DFT results

RaAuH₂ (I4/mcm, #140)
functional: r²SCAN
E_form: -0.42 eV atom⁻¹